Computed values

crystal, case, theory, remark, result
the reaction Ru(chd)(CO)3* → Ru(CO)3* + chd* on Ru(0001) precovered with 7.5 H per nm², "1.59 nm² cell, chd: 1,3-cyclohexadiene", RPBE//rev-vdW-DF2, DFT didn't follow the whole path, activation barrier from the adsorbed reactant 1.79 eV; energy of the transition state relative to the gas-phase reactant 0.89 eV
the reaction CCHCO* → CCHC* + O* on Ir(211), -, optB88-vdW//rev-vdW-DF2, the same calculation in rev-vdW-DF2 missed its lab check, activation barrier from the adsorbed reactant 1.70 eV
reaction MoCp(CO)(NO)* → MoCp(CO)* + NO* on Mo(110), -, RPBE//rev-vdW-DF2, an earlier saddle may be higher; the top lies below the separated reactants or products, activation barrier from the adsorbed reactant 0.82 eV
COH* → CO* + H* on Rh(211), -, rev-vdW-DF2, this method missed its lab check, activation barrier from the adsorbed reactant 0.30 eV
the reaction cyclo[CH2CH2CH2CH2CH]* → cyclo[CH2CH2CH2CHCH]* + H* on Si-terminated C54-TiSi2(111), -, optB88-vdW//rev-vdW-DF2, the same calculation in rev-vdW-DF2 missed its lab check, activation barrier from the adsorbed reactant 1.23 eV